An Al substitutional on Si adjacent to a vanadium substitutional on Si in 4H-SiC (4H polytype, charge -1, spin 1/2, on the hexagonal site of Si and the quasi-cubic site of Si, about Cs symmetry, nucleus: V with 4 C at 1.92 to 1.98 Å, part of the defect and with the most spin) was studied in PBEsol on HSE06 geometries (remark: not checked against measurements), where its quadrupole coupling constant e²qQ/h for ⁵¹V equals -4.73 MHz.